Simulation summary

Q: What does GGA-PBEsol give for Zr8GeSi7 in Pm?
A: The mean energy for a set of vacant lattice sites is 2.43 eV.

Task: estimate the r2SCAN meta-GGA result for MnGa in R-3m.
Answer: mean energy for a set of vacant lattice sites 0.82 eV

Q: What does r2SCAN meta-GGA give for L12 TiAl3 in Pm-3m?
A: The mean energy for a set of vacant lattice sites is 0.69 eV.

Q: What does r2SCAN meta-GGA give for CaGaAlSi in P-3m1?
A: The mean energy for a set of vacant lattice sites is 1.93 eV.

Q: What does r2SCAN meta-GGA give for LaIr2Ge2 in I4/mmm?
A: The mean energy for a set of vacant lattice sites is 1.37 eV.

Task: estimate the r2SCAN meta-GGA result for LiBaThZnSi2 in P3m1.
Answer: mean energy for a set of vacant lattice sites 1.32 eV

Q: What does r2SCAN meta-GGA give for Sc5Si3 in P6_3/mcm?
A: The mean energy for a set of vacant lattice sites is 2.07 eV.

Q: What does r2SCAN meta-GGA give for Hf3Rh4Si4 in Immm?
A: The mean energy for a set of vacant lattice sites is 2.03 eV.

Task: estimate the r2SCAN meta-GGA result for ScMnCo in Cmcm.
Answer: mean energy for a set of vacant lattice sites 2.28 eV

Q: What does r2SCAN meta-GGA give for Ti3Mo3Re in Pnma?
A: The mean energy for a set of vacant lattice sites is 1.89 eV.

Q: What does r2SCAN meta-GGA give for Hf4PdAu in Cmmm?
A: The mean energy for a set of vacant lattice sites is 2.04 eV.

Task: estimate the r2SCAN meta-GGA result for YGe in Cmcm.
Answer: mean energy for a set of vacant lattice sites 1.63 eV